Simulation summary

Compound  Symmetry  System  Method  Remark  Surface formation energy [J m-2]
Rh3Cu7(110) surface  C2/m  10.5 Å film  HSE06  doubtful: it includes the strain energy of another functional's geometry  1.77
Ta4Cr  I4/m  (100) surface, 3.6 Å film  r2SCAN+rVV10  -  2.87
In2TeMoO8(010) surface  Cmmm  10.4 Å film  r2SCAN+SOC  -  0.48
MnFe6Al5(010) surface  Cmmm  12.0 Å film  SCAN+rVV10  doubtful: it includes the strain energy of another functional's geometry  2.12
HfTaCN(11-20) surface  P3m1  6.2 Å film  HSE06  doubtful: it includes the strain energy of another functional's geometry  3.26
GaAlBi2(11-20) surface  R3m  6.7 Å film  HISS  doubtful: it includes the strain energy of another functional's geometry  0.49
Sc4ZrRh5(110) surface  P4/mmm  9.1 Å film  PBEsol  -  1.79
ScAuIn  P-62m  (10-10) surface, 17.6 Å film  HSE06  doubtful: it includes the strain energy of another functional's geometry  1.44
BaAu2SiSe4  I222  (001) surface, 4.1 Å film  r2SCAN+rVV10  doubtful: it includes the strain energy of another functional's geometry  0.45
RuRhZnSn  F-43m  (110) surface, 4.4 Å film  PET-OMAD-S (machine-learned potential)  -  1.65
Nb2Rh(101) surface  I4/mcm  4.0 Å film  HSE06  doubtful: it includes the strain energy of another functional's geometry  2.40
Sc4Rh2AuCu(10-10) surface  R-3m  6.6 Å film  HISS  doubtful: it includes the strain energy of another functional's geometry  1.60
NbW4(110) surface  C2/m  12.7 Å film  optB88-vdW  doubtful: it includes the strain energy of another functional's geometry  3.60
AgTeI(010) surface  C2/m  8.4 Å film  SOGGA  doubtful: it includes the strain energy of another functional's geometry  0.37
La3Cu2Zn(110) surface  P4/mmm  7.7 Å film  r²SCAN  -  0.87
RuNi2Ga3  P4/mmm  (101) surface, 8.4 Å film  r2SCAN+rVV10  -  2.27